{"formula": "α-quartz SiO2(0001) with 9.7 F per nm²", "case": "surface O atom (bonded to 2 Si; 1.8 Å below the surface's top heavy atom; one of 7 alike)", "xc": "r2SCAN ΔSCF on r2SCAN+rVV10 geometries", "remark": "its lab check passed, but had no case like this", "core-level O 1s binding energy (from the vacuum level, calibrated to one measured line) [eV]": 539.28, "core-level O 1s binding-energy shift (relative to the substrate's own line) [eV]": 0.28, "initial-state part of the O 1s shift (relative to the substrate's own line) [eV]": -0.03, "final-state (screening) part of the O 1s shift (relative to the substrate's own line) [eV]": 0.31}